{"formula": "silicon (Si)", "case": "Zn-N pair (Zn_Si–N_Si), charge 0, spin 1/2, about Cs symmetry, nucleus: Si with 4 Si at 2.36 to 2.38 Å, 2.36 Å from the atom with the most spin, mean of 2 alike", "xc": "r2SCAN on HSE06 geometries", "spin-up minus spin-down electron count in the atom's Voronoi cell [electrons]": 0.040}
{"formula": "4H-silicon carbide", "sg": "P63mc", "case": "Ni substitutional on Si, 4H polytype, charge +1, spin 1/2, on the hexagonal site of Si, about Cs symmetry, nucleus: Si with 4 C at 1.87 to 1.89 Å, 3.13 Å from the atom with the most spin, mean of 2 alike", "xc": "PBEsol on HSE06 geometries", "spin-up minus spin-down electron count in the atom's Voronoi cell [electrons]": 0.016}
{"formula": "sinoite (disilicon dinitride oxide)", "case": "H-vacancy pair (H_i–V_Si), charge -2, spin 1/2, about C1 symmetry, nucleus: Si with 1 O at 1.62 Å and 3 N at 1.69 to 1.75 Å, 1.69 Å from the atom with the most spin", "xc": "PBEsol on HSE06 geometries", "spin-up minus spin-down electron count in the atom's Voronoi cell [electrons]": 0.002}
{"formula": "low quartz (silica)", "case": "H-vacancy pair (H_i–V_Si), charge -2, spin 1/2, about C1 symmetry, nucleus: Si with 5 O at 1.63 to 1.87 Å, 1.64 Å from the atom with the most spin", "xc": "PBEsol on HSE06 geometries", "spin-up minus spin-down electron count in the atom's Voronoi cell [electrons]": -0.011}
{"formula": "baddeleyite-type hafnium oxide", "case": "O vacancy, charge +1, spin 1/2, on the O site with 3 Hf at a mean 2.08 Å, about C1 symmetry, nucleus: Hf with 7 O at 2.04 to 2.25 Å, 3.39 Å from the atom with the most spin", "xc": "PBEsol on HSE06 geometries", "spin-up minus spin-down electron count in the atom's Voronoi cell [electrons]": 0.005}
{"formula": "zinc-blende Si0.5Ge0.5", "case": "Ge vacancy, an ordered alloy, charge -2, spin 1, about D2d symmetry, nucleus: Ge with 4 Si at 2.41 to 2.51 Å, 2.51 Å from the atom with the most spin, mean of 4 alike", "xc": "DD-PBE0 on HSE06 geometries", "remark": "a lower, rearranged state exists; the state is in doubt", "spin-up minus spin-down electron count in the atom's Voronoi cell [electrons]": 0.061}
{"formula": "ordered Hf0.5Zr0.5O2", "sg": "Pc", "case": "vacancy-F pair (V_O–F_O), polar orthorhombic phase, Hf and Zr in alternate (001) planes, charge 0, spin 1/2, on the O site with 2 Hf and 1 Zr at a mean 2.11 Å and the O site with 2 Hf and 2 Zr at a mean 2.19 Å, about C1 symmetry, nucleus: F with 2 Hf at 2.19 to 2.28 Å, 1 Zr at 2.31 Å and 1 O at 2.50 Å, part of the defect, 5.12 Å from the atom with the most spin", "xc": "r2SCAN on HSE06 geometries", "spin-up minus spin-down electron count in the atom's Voronoi cell [electrons]": 0.006}
{"formula": "IGZO (InGaZnO4)", "sg": "P2/m", "case": "Cr substitutional on Ga, Ga and Zn ordered in rows, charge +1, spin 1, about Cs symmetry, nucleus: In with 6 O at 2.14 to 2.23 Å, 3.61 Å from the atom with the most spin, mean of 2 alike", "xc": "PBEsol on HSE06 geometries", "spin-up minus spin-down electron count in the atom's Voronoi cell [electrons]": 0.005}